Simulation summary

ordered PbS₀.₅Se₀.₅ (space group Pmmn), 1.5 GPa; PBE+rVV10L (remark: doubtful: it includes the strain energy of another functional's geometry); ΔH relative to P4/nmm: -1.29 meV/atom